Simulation summary

When the reaction Ru(cymene)(chd)* → Ru(cyclo[C(CH(CH2)(CH3))CHCHC(CH3)CHCH])(chd)* + H* on Ru(10-15) precovered with 11.8 H per nm² (1.69 nm² cell, chd: 1,3-cyclohexadiene, cymene: p-cymene) is calculated with rev-vdW-DF2 (remark: the barrier may be far too high, as the path may not begin at the reactant's lowest pose), the length of the breaking C-H bond in the transition state is 1.49 Å, the magnitude of the TS imaginary frequency with the slab atoms held fixed is 714 cm⁻¹, the q_Bader(ads) at the TS is -0.61 e and the E_ZPE(TS) − E_ZPE(IS) is -0.10 eV.